Simulation summary

When CoSBr [C2/m] is calculated with r2SCAN+rVV10, the mean spacing of neighbouring layers is 5.802 Å.
We ran PET-MAD-S 1.6 (machine-learned potential) on Sc substituting for Ta in HfTiTa2Ge2 [I4mm] (1 in 10) and found that its energy of substitution is 0.23 eV.
When Tl2CrF6(10-11) surface [P-3m1] (film thickness 10.4 Å) is calculated with r2SCAN+rVV10 (remark: doubtful: it includes the strain energy of another functional's geometry), the surface formation energy is 0.23 J/m2.
When neutral antisite Cu on the Zn sublattice (Cu_Zn) in PdCuZn2 [P4/mmm] (32-atom simulation cell) is calculated with rev-vdW-DF2, the density of states N(E) averaged over approximately EF ± 0.4 eV is 0.333 states/eV per atom.
We ran r²SCAN on YNi2Cu4(101) surface [I4/mmm] (film thickness 11.3 Å) and found that its density of states N(E) averaged over approximately EF ± 0.2 eV is 0.554 states/eV per atom.
When Mg6ZnIn2(10-10) surface [P-62m] (film thickness 7.0 Å) is calculated with PBEsol, the surface formation energy is 0.70 J/m2.
We ran mBJ on a Cr-for-Nb substitution (Cr_Nb) in Nb3Al2C [P4132] (8.33% Cr substitution) and found that its calculated gap between the highest occupied and lowest unoccupied levels is 0.000 eV.
When Ir substituting for Co (next to 12 Co) in Co7Al [Fm-3m] (1 in 28) is calculated with HSE06 (remark: doubtful: it includes the strain energy of another functional's geometry), the energy of substitution is -0.08 eV.
We ran LDA on YPtSn [P31m] and found that its density of states N(E) averaged over approximately EF ± 0.4 eV is 0.371 states/eV per atom.
When Sr6SeTe5 [C2/m] is calculated with PBEsol, the heat of formation is -1.79 eV atom⁻¹.
We ran LDA on the neutral Sn vacancy (V_Sn) (site 3 of 4) in Y3Sn7 [Cmmm] (30-atom simulation cell) and found that its density of states N(E) averaged over approximately EF ± 0.4 eV is 0.411 states/eV per atom.
When Pb8Mg2Te5SSe4 [Amm2] is calculated with HSE06, the V/N is 30.8 Å3/atom.